Ba₄AsS₂ (Cmcm, #63) was studied in r2SCAN, where its shear modulus equals 18 GPa and its Young's modulus equals 45 GPa.